Crystal; Symmetry; Theory; Remark; Theoretical Eg [eV]
K3(O2)2Cl; Immm; r²SCAN; -; 0.4
orthorhombic Y3ZnSi2 (yttrium zinc silicide); Pnma; r²SCAN; -; 0.0
Cs4AgBr2Cl; P2/m; HSE; -; 2.6
orthorhombic Sr6AsP2; Pnnm; r2SCAN+rVV10; -; 0.0
cubic intermetallic Sm2MnGa6; Fm-3m; r²SCAN; 4f levels left out; 0.0
orthorhombic sodium octahydridotriborate; Pmmn; HSE; -; 6.1
orthorhombic AuSb2P; Pmm2; HSE; -; 0.0
HfSi; Cmcm; HSE; -; 0.0
monoclinic Eu3Gd(PO4)4; Cm; HSE; -; 3.3
monoclinic Fe2(PO4)Cl; C2/c; r2SCAN+U; -; 3.0
hexagonal Ba2Mg2As2O; P63/mmc; HSE; -; 1.7
KCd2Zn2As2P; R-3m; r²SCAN; -; 0.7
orthorhombic Ba2AgSb (barium silver antimonide); Amm2; HSE; -; 0.0
triclinic C10H24Br6Ga2P2; P-1; HSE; -; 5.4
tetragonal K2MgSnSe4 (potassium magnesium tin selenide); I-42m; HSE; -; 2.9
cubic Rb2MgCdF6 (rubidium magnesium cadmium fluoride); Fm-3m; HSE; -; 7.4